DFT results

Compound & Space group & Method & V/N [Å³/atom] \\
\hline
BaLaFe7 & R-3m & DFT-PBE & 16.7 \\
Heusler Ni$_2$ZnGe & - & DFT-PBE & 12.3 \\